First-principles data

Crystal & System & Functional & Remark & Result \\
\hline
a-SiO₂ (4.1 OH/nm²) & reaction OH* + EtOH → OEt* + H2O (EtOH = ethanol), 1.45 nm² cell & HSE06-D3(BJ)//r2SCAN+rVV10 & not checked against measurements; one patch of a glass that a learned potential made; the gaseous product is hardly bound there; the slab has a lower form & reaction energy from the separated reactants to the adsorbed products -0.17 eV \\
gas-phase reaction ZnMeBr → ZnBr + Me & - & ωB97M-V//PBE0-D3(BJ) & this method missed its lab check & ΔH_diss(298 K) of the bond 311.1 kJ/mol; ΔGr at 298 K and 1 bar 266 kJ/mol; ΔGr at 500 K and 1 bar 235 kJ/mol; ΔGr at 700 K and 1 bar 204 kJ/mol \\